DFT results

| Compound | System | Method | Remark | Result |
|---|---|---|---|---|
| hydrogen transfer from adsorbed SiH2 to the Si-terminated TiSi(210) surface (b < c < a setting) to form adsorbed SiH | - | optB88-vdW//rev-vdW-DF2 | not checked against measurements | reaction energy with each species adsorbed separately 0.26 eV |
| the reaction IrF* → Ir* + F* on Ir(211) precovered with 11.0 O per nm² | 1.09 nm² cell | RPBE//rev-vdW-DF2 | this method puts whole depositions too far uphill; the layer rearranges into a higher form than its reference, and a lower one may exist; an adsorbed state may be short-lived; the search may have missed a lower arrangement of the layer | reaction energy with each species adsorbed separately -0.10 eV |
| reaction of adsorbed WCl6 with adsorbed AlH2 to form adsorbed WCl5 and AlH2Cl on W(110) | - | rev-vdW-DF2 | this method puts whole depositions too far uphill | reaction energy with each species adsorbed separately -3.99 eV |
| Al2O3 in the amorphous state | reaction Al-O + HBr → Al-Br + H-O of one molecule with one Al-O bond, typical-bond average, N = 3 | r2SCAN+rVV10 | this method missed its lab check on reaction energies; a learned potential made the glass; the search is unsure in glasses with a metal; many such bonds gave no path; at some sites the attacked bond doesn't fully break | ΔEr with respect to the isolated gas molecule and the empty glass host (exothermic if < 0) 2.45 eV |
| the reaction Sc(Me-amd)2* → Sc(CH3NC(CH3)NCH2)(Me-amd)* + H* on Al/Sc-terminated Al3Sc(111) | Me-amd: N,N'-dimethylacetamidinate | r2SCAN+rVV10//rev-vdW-DF2 | this method puts whole depositions too far uphill | reaction energy with each species adsorbed separately -0.04 eV |
| the reaction TaHCl4* + H* → TaCl4* + H2* on Al-terminated Al3Ta(110) | - | optB88-vdW//rev-vdW-DF2 | this method puts whole depositions too far uphill; the program warned about an electronic state | reaction energy with each species adsorbed separately -0.25 eV |
| β-Si3N4(0001) with 6.0 NH2 and 6.0 NH per nm² | etch step (*N)2(*NH)Zr(NH2) + HCl(g) → (*N)2(*NH)ZrCl + NH3(g) (HCl replacing NH2; Zr in place of the reacting Si atom; the site also has a dative bond to *NH), 1.50 nm² cell | HSE06-D3(BJ)//r2SCAN+rVV10 | not checked against measurements | reaction energy from separated reactants to separated products -1.53 eV; ΔE_rxn from isolated reactants to adsorbed products (before desorption) -1.95 eV; energy required to desorb the volatile reaction product 0.42 eV |
| Si(100)-2×1:H, with a single H on every dimer atom | reaction Si-H* + MoO2Cl2 → Si-(MoO2Cl2·H)*, cell footprint 1.18 nm² | HSE06-D3(BJ)//r2SCAN+rVV10 with a ωB97M-V cluster correction | not checked against measurements | reaction energy from the separated reactants to the adsorbed products -0.77 eV |
| N2H4* → NH2NH* + H* on Mo(110) precovered with 1.7 (CH3)3CN/nm² | 1.75 nm² of surface per periodic cell | r2SCAN+rVV10//rev-vdW-DF2 | not checked against measurements | reaction energy with each species adsorbed separately -1.45 eV |
| reaction Ni(iPr-dad)* → Ni* + iPr-dad* on Si-terminated NiSi2(111) | iPr-dad: 1,4-diisopropyl-1,4-diazabutadiene | RPBE//rev-vdW-DF2 | this method puts whole depositions too far uphill | reaction energy with each species adsorbed separately -0.56 eV |
| amorphous SiOₓ with x = 1.75 (modelled as Si40O70) | reaction Si-O + H2O → Si-OH + H-O of one molecule with one Si-O bond, lowest found in a search over such bonds | r2SCAN on r2SCAN+rVV10 geometries | the same calculation in r2SCAN+rVV10 missed its lab check on reaction energies; the glass is a bond-switching model | ΔEr with respect to the isolated gas molecule and the empty glass host (exothermic if < 0) -0.52 eV |
| elementary step cyclo[C(CH2CH3)CH2CH2CH2CHCH]* → cyclo[C(CH2CH3)CH2CH2CHCHCH]* + H* on the Ru(10-15) surface | - | optB88-vdW//rev-vdW-DF2 | not checked against measurements | reaction energy with each species adsorbed separately -0.31 eV |